| formula | system | functional | remark | result |
|---|---|---|---|---|
| a 5-atom Zn cluster on Co(0001) | lowest heaped or upright form | RPBE | - | shortest intracluster Zn–Zn distance 2.59 Å; shortest distance to a surface Co atom 2.49 Å; net atomic charge summed over the cluster, Bader method 0.43 e; net spin magnetization of the cluster by Hirshfeld partitioning 0.0 μB; E_adh (vs. isolated cluster at its as-adsorbed geometry, positive if bound) 4.86 eV |
| Zn_5 on bare β-Mo2N-type tetragonal W2N(001) | lowest-energy 3D or upright configuration | PBEsol | the surface is metastable, as it has a lower form | shortest intracluster Zn–Zn distance 2.50 Å; shortest distance to a surface N atom 2.15 Å; net atomic charge summed over the cluster, Bader method -0.23 e; net spin magnetization of the cluster by Hirshfeld partitioning 0.0 μB; E_adh (vs. isolated cluster at its as-adsorbed geometry, positive if bound) 7.71 eV |
| Zn_5 on clean MgO(100) | lowest-energy 3D or upright configuration | r2SCAN+rVV10 | - | shortest intracluster Zn–Zn distance 2.50 Å; shortest distance to a surface O atom 2.09 Å; net atomic charge summed over the cluster, Bader method -0.14 e; net spin magnetization of the cluster by Hirshfeld partitioning 0.0 μB; E_adh (vs. isolated cluster at its as-adsorbed geometry, positive if bound) 1.38 eV |